crystal; space group; case; theory; remark; result; measured
SnMgTe; F-43m; at the lattice parameters of MgPtTe; HSE06; -; "mean density of states in a window of roughly ±0.2 eV centred on E_F 0.514 states/eV per atom; ⟨v_F⟩ 7.842 10⁵ m/s"; -
In2Au2TeSe3; P1; -; GGA-PBEsol; doubtful; "orientationally averaged electronic relative permittivity ε_r,∞ 11.44; n_∞ (orientational average) 3.382"; -
BeTe; P42/mnm; at 4 GPa; r²SCAN; -; "a 6.722 Å; unit-cell parameter c 3.953 Å; crystallographic density D_x 5.080 g/cm³; average nearest-neighbour interatomic distance 2.379 Å; shortest Te–X distance (X in the first shell) 2.379 Å; maximum first-shell bond length around tellurium 2.430 Å"; BeTe (zincblende, F-43m) at ambient pressure: density = 5.1 g/cm³
RhAuSe2; R-3m; -; rSCAN; -; theoretical minimum direct band gap 1.161 eV; -
calcium iodide; P42/mnm; -; PET-MAD-S 1.6 (machine-learned potential); -; V/N 42.6 Å3/atom; -
CdZnAt4; I-4; 1/1 SL; rev-vdW-DF2; -; hole conductivity effective mass (directional harmonic mean) 0.444 m0; -
Sr2Sn2AsP; Pm; -; PBEsol+D3(BJ); -; mean density of states in a window of roughly ±0.4 eV centred on E_F 0.419 states/eV per atom; -
LiLaSTe; R-3m; -; HSE12s; without LO-TO splitting; highest-frequency Γ mode without LO–TO splitting 316 1/cm; -
Y3LiAl2; P4/mmm; -; r²SCAN; -; V/N 24.3 Å3/atom; -
MgBaAsBr; P4/nmm; (110)-plane biaxial strain: +2%; HSE06; -; lowest optical phonon frequency at Γ (imaginary shown as negative) 29.31 1/cm; -
ZnCd2STe2; I-4m2; -; r²SCAN; -; V/N 29.5 Å3/atom; -
AgCNS; Pnnm; -0.75% biaxial strain in the (001) plane; HSE06; -; lowest optical phonon frequency at Γ (imaginary shown as negative) 17.27 1/cm; -